Calculated properties

Formula & Case & Functional & Remark & Dopant or impurity segregation energy, bulk Ir substitutional site as zero (negative if trapped) [eV] \\
\hline
Al at the Σ7 (321)[-111] symmetric tilt grain boundary in fcc Ir & substituting for Ir 3.5 Å from the boundary plane, one solute atom per 0.83 nm² & DFT (r2SCAN) & this method missed its lab check & -0.02 \\